Task: estimate the WC result for a titanium substitutional on indium in GaIn$_6$N$_7$ (R-3) (1 out of 12).
Answer: theoretical widest DOS gap near the Fermi level E$_F$ 0.377 eV and theoretical energy gap between occupied and unoccupied states 0.000 eV

Task: estimate the r2SCAN meta-GGA result for a (0 0 1)-oriented surface of lacunar spinel GaSe$_8$V$_4$ (F-43m) (10.0 Å thin film).
Answer: mean NN distance 2.417 Å and minimum interatomic distance 2.334 Å